Within PBE, SnBi in Cmce, #64 (-2.25% uniaxial strain along [010], other dimensions held) is found to have an electronic density of states near the Fermi level (within about 0.2 eV) of 0.536 states/eV per atom, an E_strain of 4.523 meV/atom and a uniaxial normal stress (compression negative) of -2.185 GPa.
alpha-Cr₂O₃ was studied in revPBE, where its magnetic moment per atom equals 0.00 μB per atom.
Within LDA, Al2SeS in Pmn21 (+1% uniaxial strain along [001], other dimensions held) is found to have a calculated direct band gap of 1.650 eV.
Within PET-OMAD-S (machine-learned potential), GeSi2 in Imm2 (+1.6% biaxial strain in the (001) plane, other dimensions held) is found to have an E_strain of 5.909 meV/atom and an average of the two in-plane principal stresses (tension taken as positive) of 2.745 GPa.
Within r2SCAN, CuInO₂ in P4mm, #99 (remark: doubtful: it includes the strain energy of another functional's geometry) is found to have a formation energy from the elements of -0.83 eV per atom.
W₅MoN₆ in P6̄m2, #187 was studied in PBE, where its average volume per atom equals 10.4 A^3/atom.
As measured, MnS2 (pyrite, Pa-3) has an ordered moment of 5 μB (for Mn). Within SCAN, MnS₂ in Pnnm, #58 is found to have an electronic density of states near the Fermi level (within about 0.2 eV) of 0.207 states/eV per atom and a maximum local spin moment of 1.381 μ_B.
Within PET-MAD-S 1.6 (machine-learned potential), GeSi11 in Cm is found to have a bulk modulus B of 86 GPa.
Within r2SCAN, CsNaSe in F4̄3m, #216 is found to have an ε(0) of 10.4.
Within MACE-MPA-0 (machine-learned potential), TaTiPd₂Si₄ in Pm, #6 (at 5 GPa) is found to have an average volume per atom of 14.3 A^3/atom.
A15 V₃Pt (+1.5% biaxial strain in the (110) plane) was studied in MEAM (force field), where its E_strain equals 4.558 meV/atom and its average of the two in-plane principal stresses (tension taken as positive) equals 3.497 GPa.
Within r2SCAN0, Al₂SbAs in P4̄m2, #115 is found to have a calculated band gap of 2.22 eV.
Cu2InGaO4 in C2/m was studied in r2SCAN, where its average volume per atom equals 12.3 A^3/atom.
Within LDA, RuAg in P63/mmc is found to have an electronic density of states near the Fermi level (within about 0.2 eV) of 1.401 states/eV per atom and a mean Fermi velocity ⟨v_F⟩ of 3.216 10⁵ m/s.
Ba3HfTi2O9 in Amm2 (+2.4% uniaxial strain along [001], other dimensions held) was studied in r2SCAN (remark: doubtful), where its direction-averaged hole mass m_h (harmonic mean) equals 1.334 m_e.
FeCoF₄ in Cmmm, #65 was studied in PBE, where its magnetic moment per atom equals 0.22 μB per atom.
A sheet of Hf₃Se₅S (+1.6% biaxial strain in its plane) was studied in PBE, where its m_e* equals 0.39 m_e.
AuAgAl in R3m was studied in PET-OMAD-S (machine-learned potential), where its average volume per atom equals 16.4 A^3/atom.
Sn3Si2GeO12 in P2 (at 10 GPa) was studied in r2SCAN, where its average volume per atom equals 11.4 A^3/atom.
Within PBE, CdSnSbBi in R3m, #160 is found to have a calculated density of 7.568 g/cc, a mean nearest-neighbour distance of 3.070 Å, a lattice parameter a of 4.446 Å, a lattice parameter c of 21.60 Å and a ⟨d⟩ from the Cd site to its 7 NNs of 3.119 Å.
Experimentally, unstrained GeO2 (rutile, P42/mnm) has a band gap of 4.68 eV. Within HSE06@PBE, GeO₂ in I4̄m2, #119 (+2% biaxial strain in the (100) plane, other dimensions held) is found to have a calculated direct band gap of 5.140 eV.
K₂AgF₃ in P3̄m1, #164 was studied in PBE, where its average volume per atom equals 18.3 A^3/atom.
MgSiO3 in R3c (-0.8% uniaxial strain along [1-100]) was studied in PBE+D3(BJ), where its E_strain equals 0.711 meV/atom and its uniaxial normal stress (compression negative) equals -3.323 GPa.
Hf₃GeO₈ in Cm, #8 was studied in PBE (remark: doubtful: it includes the strain energy of another functional's geometry), where its formation energy from the elements equals -3.04 eV per atom.
Within revPBE, Sr₂ZrTiO₆ in P4/mmm, #123 (P4/mmm order with 33% unlike pairs) (remark: doubtful: it includes the strain energy of another functional's geometry) is found to have a total energy with respect to the Fm3̄m-ordered phase of 16.98 meV/atom.
LaScO₃ in P3m1, #156 (on the lattice of GdScO3) was studied in PBEsol, where its mean nearest-neighbour distance equals 2.149 Å and its ⟨d⟩ from the La site to its 7 NNs equals 2.390 Å.
Within PBEsol, AgNO₂ in Imm2, #44 is found to have a lowest optical phonon frequency at Γ (imaginary shown as negative) of 48.08 1/cm.
Within r2SCAN+rVV10, Ga₂AlSbAs₂ in Pm, #6 is found to have a m_e* of 0.08 m_e.
Fe₂ZrO₄ in Fd3̄m, #227 was studied in PBE, where its average volume per atom equals 12.0 A^3/atom.
Within PET-OMat-S (machine-learned potential), WNbAl₁₀ in P312, #149 (-3% uniaxial strain along [0001]) is found to have an E_strain of 9.584 meV/atom and a uniaxial normal stress (compression negative) of -6.360 GPa.
HfCoSi in F4̄3m, #216 (-2.25% biaxial strain in the (110) plane) was studied in revPBE, where its magnetic moment per atom equals 0.22 μB per atom.
Within Stillinger-Weber (force field), Hg₇SeSTe₅ in Cm, #8 (+0.75% biaxial strain in the (001) plane) is found to have an E_strain of 0.772 meV/atom and an average of the two in-plane principal stresses (tension taken as positive) of 0.522 GPa.